With HSE06 ΔSCF on r2SCAN geometries, we obtain for a Ga atom (with a share of the trapped electrons; neighbours O at 1.88, 1.99, 2.03 and 2.08 Å; nearest metal In at 2.74 Å; 1.72 Å from the defect) at an O vacancy (charge 0; the missing O was bonded to 1 In and 2 Ga; nearest metals In at 1.6 Å, Ga at 1.7 Å, Ga at 2.4 Å, Ga at 3.2 Å and Ga at 3.7 Å) in amorphous In-Ga oxide (In:Ga = 1:2) (remark: not checked against measurements; a learned potential made the glass) a ΔEB(Ga 2p) with respect to the pristine-film Ga average of -0.20 eV.